First-principles data

formula; space group; system; method; remark; engineering shear strain at the peak stress [%]
cobalt metal; #194; in shear on (0001) along [1-100], other stresses relaxed; DFT (PBEsol); not checked against measurements; 9.4